Simulation summary

formula, symmetry, method, result
CuPb2As3, Cc, r2SCAN meta-GGA, avg. distance from Pb to its 4 NNs 2.758 Å
ordered Sn₁.₅Si₁.₅Pb, Amm2, r2SCAN meta-GGA, avg. distance from Pb to its 4 NNs 2.801 Å
SrPb3O4, Pm, r2SCAN+rVV10, avg. distance from Pb to its 4 NNs 2.360 Å; avg. distance from Sr to its 4 NNs 2.554 Å
Sn₇Ge₆Pb₃, Pm, r2SCAN meta-GGA, avg. distance from Pb to its 4 NNs 2.805 Å